{"formula": "Co9MnZrTm5Si2", "sg": "P3m1, #156", "xc": "r²SCAN", "volume [Å³/atom]": 14.8}
{"formula": "Zr3TaMo2B2N4", "sg": "Amm2", "xc": "r²SCAN", "volume [Å³/atom]": 11.2}
{"formula": "Co2InAlO6", "sg": "P21/c", "xc": "r2SCAN+U", "volume [Å³/atom]": 10.5}
{"formula": "Ru2P2S", "sg": "P21/c", "xc": "r2SCAN+rVV10", "volume [Å³/atom]": 14.4}
{"formula": "ordered LaSb0.8P0.2", "sg": "I4/mmm, #139", "xc": "r2SCAN+rVV10", "volume [Å³/atom]": 37.2}
{"formula": "MnAu6Zn intermetallic", "sg": "Cmce, #64", "xc": "r²SCAN", "volume [Å³/atom]": 16.8}
{"formula": "Sc3Pt2In3 intermetallic", "sg": "P-62m, #189", "xc": "r²SCAN", "volume [Å³/atom]": 20.2}
{"formula": "Mn2CoSi3 (manganese cobalt silicide)", "sg": "Pnma, #62", "xc": "r²SCAN", "volume [Å³/atom]": 12.5}